DFT results

When Cu3S2 [R32] is calculated with DFT-r2SCAN, the formation energy is -0.22 eV per atom.
When LaPt [Pnma] is calculated with DFT-r2SCAN, the formation energy is -1.27 eV per atom. When LaPt (Cmcm) is measured, the formation enthalpy is -199 kJ/mol (298 K, high temperature calorimetry).
When Cu6AuGa2 [Immm] is calculated with DFT-r2SCAN, the formation energy is -0.04 eV per atom.
We ran DFT-r2SCAN on Mg2Cu2Ga [Immm] and found that its formation energy is -0.18 eV per atom.
When Ca2Co5B4 [Fmmm] is calculated with DFT-r2SCAN, the formation energy is -0.28 eV per atom.
When C4H8CuN2O6 [P21/c] is calculated with r2SCAN+U+rVV10, the formation energy is -0.72 eV per atom.
We ran DFT-r2SCAN on PtSe [P42/m] and found that its formation energy is -0.38 eV per atom.
We ran DFT-r2SCAN on La2IrGa8 [P4/mmm] and found that its formation energy is -0.54 eV per atom.
When Sc8P3S4 [C2/m] is calculated with DFT-r2SCAN, the formation energy is -1.84 eV per atom.
We ran r2SCAN+rVV10 on K4InI5 [I4/mmm] and found that its formation energy is -1.45 eV per atom.
We ran r2SCAN+U on orthorhombic M-type LaFe12O19 and found that its formation energy is -1.84 eV per atom.
We ran r2SCAN+U on VP3O9 [Cc] and found that its formation energy is -2.46 eV per atom.